DFT results

| Compound | Space group | Theory | Result |
|---|---|---|---|
| magnesium copper silver arsenide (Mg2CuAgAs2) | Pm, #6 | DFT-r2SCAN | electrons per atom (filled shells, As 4p) 4.5; band centre from the Fermi level (filled shells, As 4p) -3.65 eV |
| CuPtSbO6 | C2/c, #15 | r²SCAN+U | electrons per atom (filled shells, Cu 3d) 9.2; band centre from the valence band top (filled shells, Cu 3d) -3.70 eV; electrons per atom (filled shells, Pt 5d) 7.4; band centre from the valence band top (filled shells, Pt 5d) -4.17 eV; electrons per atom (filled shells, Sb 5s) 0.7; band centre from the valence band top (filled shells, Sb 5s) -8.36 eV |